r2SCAN+U run on FeTiO3 [P1] finished: largest local moment = 3.83 μB, magnetization = 0.00 T, energy gain of the FM state over the most stable alternative spin configuration = -46 meV per magnetic atom; vs lab value: FeTiO3 (ilmenite, R-3): ordered moment = 4 μB (for Fe)